First-principles data

ScTi₄Tl₅ (space group P4/mmm, #123) was studied in PBEsol, where its net spin moment equals 0.00 μB per atom.
Fe₅Sn (space group P4/mmm, #123) was studied in PBEsol, where its net spin moment equals 1.75 μB per atom.
Ta₃Co₃Cu₄ (space group P3m1, #156) was studied in optPBE-vdW, where its net spin moment equals 0.44 μB per atom.
Within SCAN, KMoOsO₆ (space group P312, #149) is found to have a net spin moment of 0.33 μB per atom.
MnMoP₂ (space group P6₃/mmc, #194) was studied in HSE06, where its net spin moment equals 0.80 μB per atom.
CuSbF₆ (space group Fm-3m, #225) was studied in r2SCAN, where its net spin moment equals 0.01 μB per atom.
Within TASK, ReV₂S₂Se₄ (space group P3m1, #156) is found to have a net spin moment of 0.29 μB per atom.
Within PBEsol, KReBr₆ (space group R-3, #148) (ε_biax = -1% in the (0001) plane) is found to have a net spin moment of 0.25 μB per atom.
Within PBEsol, Rb₂MoBr₅I (space group I4mm, #107) is found to have a net spin moment of 0.22 μB per atom.
Y₂Co₄Si₃P (space group P4mm, #99) was studied in mBEEF, where its net spin moment equals 0.12 μB per atom.
LiTiCoSn (space group F-43m, #216) (same cell size and shape as LiTiRhSn) was studied in PBEsol, where its net spin moment equals 0.00 μB per atom.
Within HSE06, CuCoRhF₆ (space group P312, #149) (parallel spins) is found to have a net spin moment of 0.33 μB per atom.
Within HSE06, Pu₂Au₂In (space group P4/mbm, #127) (remark: not the ground state) is found to have a net spin moment of 2.17 μB per atom.
MnGaAl₂ (space group I4/mmm, #139) was studied in HSE12s, where its net spin moment equals 0.99 μB per atom.
Within r2SCAN+rVV10, CoNi2Zn (space group P4/mmm) (remark: doubtful: it relaxed to a cell whose proportions differ from the given one's by over 8%) is found to have a net spin moment of 0.71 μB per atom.
TaV₂MoO₆ (space group R3, #146) was studied in LDA (remark: doubtful: the cells may differ in a second way, such as a distortion that only some of them made, so their differences needn't come from the stated change), where its net spin moment equals 0.31 μB per atom.
Within r2SCAN, SrVS₃ (space group Cmc2₁, #36) is found to have a net spin moment of 0.16 μB per atom.
Within OFR2, MoRu₄Co₃ (space group Cmm2, #35) (at 1.5 GPa) is found to have a net spin moment of 0.32 μB per atom.
Nb₂Mn₂FeAl (space group Cmcm, #63) was studied in r2SCAN, where its net spin moment equals 0.57 μB per atom.
Within PBEsol, Co5Au (space group Cmmm) (on the lattice of Pd5Au) is found to have a net spin moment of 1.52 μB per atom.
Within HSE06, MnHgF2 (space group C2/m) (+2% biaxial strain in the (001) plane) is found to have a net spin moment of 0.00 μB per atom.
Within PBEsol+U, wolframite-type NiMoO₄ (space group P2/c, #13) (ε_[010] = +1.6%, uniaxial) is found to have a net spin moment of 0.33 μB per atom.
TiFePd₂ (space group I4/mmm, #139) was studied in r2SCAN-L, where its net spin moment equals 0.59 μB per atom.
Within rVV10, Pt2NiCo3 (space group C2/m) is found to have a net spin moment of 1.08 μB per atom.
Within r2SCAN, RuRh4Ni5 (space group P3m1) (+0.75% biaxial strain in the (0001) plane) is found to have a net spin moment of 0.56 μB per atom.
Bi2RuAlO6 (space group R-3) (+1% biaxial strain in the (0001) plane) was studied in revTPSS, where its net spin moment equals 0.10 μB per atom.
BaEuAg₂Cu₂Ge₄ (space group C222, #21) was studied in HSE06, where its net spin moment equals 0.70 μB per atom.
Within HSE06, PdNi7 (space group P-6m2) (remark: doubtful: the cell isn't fully relaxed) is found to have a net spin moment of 0.82 μB per atom.
SrMn2Al9 (space group P6/mmm) was studied in PBEsol, where its net spin moment equals 0.22 μB per atom.
Within LAK, CoCu (space group P-6m2, #187) (at 2 GPa) is found to have a net spin moment of 0.90 μB per atom.
Fe₂Pt₇ (space group P-31m, #162) (ε_[0001] = +1.5%, uniaxial) was studied in LDA, where its net spin moment equals 0.90 μB per atom.
Within sX-LDA, Ag₂CoI₄ (space group P-42m, #111) (parallel spins) is found to have a net spin moment of 0.43 μB per atom.